Compound & Symmetry & Functional & Formation energy from the elements [eV per atom] & lab value \\
\hline
Cu5NiPt2 & #12 & PBEsol & -0.02 & - \\
zinc metasilicate & #167 & HSE06 & -2.17 & ZnSiO3 (phase not stated): formation enthalpy -1260 kJ/mol (298 K) \\